{"formula": "HfTa2VO8", "sg": "C222", "xc": "LDA", "net magnetization [μ_B/atom]": 0.22}
{"formula": "Cr₃CoAl₄", "sg": "P4/mmm, #123", "xc": "PET-OMat-S (machine-learned potential)", "elastic tensor component C44 [GPa]": 117.7, "ν (Hill average)": 0.246, "aggregate compressional wave velocity VP [km/s]": 6.666, "polycrystalline shear wave velocity [km/s]": 3.868, "Debye temperature derived from elastic moduli [K]": 539.2}